Calculated properties

At the rev-vdW-DF2 level, Co(CH3CH(CH3)NCHCNCH(CH3)CH3)(iPr-dad) adsorbed on Co/Si-terminated CoSi2(110) (iPr-dad: 1,4-diisopropyl-1,4-diazabutadiene) shows a longest Co-N bond length within the adsorbate of 1.92 Å, a longest C-N bond length within the adsorbate of 1.49 Å and a longest Co-C bond length within the adsorbate of 2.17 Å.